{"formula": "the reaction SiH3Cl* → SiH2Cl* + H* on Si-terminated Mo3Si(110) precovered with 3.7 N(CH3)2 per nm²", "case": "1.35 nm² cell", "xc": "r2SCAN+rVV10//rev-vdW-DF2", "remark": "the same calculation in rev-vdW-DF2 missed its lab check on clean surfaces' barriers; the layer rearranges into a higher form than its reference, and a lower one may exist; the search may have missed a lower arrangement of the layer", "Ea of the reverse step, with the products adsorbed apart as the reference [eV]": 0.03, "apparent activation energy relative to the gas-phase reactant [eV]": -1.15, "ETS(covered) − ETS(clean), both relative to the gas phase [eV]": 0.34}